Computed values

[DFT-PBEsol] Al2InGaP3Sb [Amm2] (remark: doubtful): mean clamped-ion dielectric constant = 10.72, directionally averaged long-wavelength refractive index = 3.274
[DFT-r2SCAN] B2TeSeS2 [P-1, #2]: mean clamped-ion dielectric constant = 4.539, directionally averaged long-wavelength refractive index = 2.131
[DFT-PBEsol] Rb2KTcO4 [I-4, #82] (remark: doubtful): mean clamped-ion dielectric constant = 3.408, directionally averaged long-wavelength refractive index = 1.846
[DFT-PBEsol] Mg2BeCd3Te6 [P3m1, #156] (remark: doubtful): mean clamped-ion dielectric constant = 7.452, directionally averaged long-wavelength refractive index = 2.730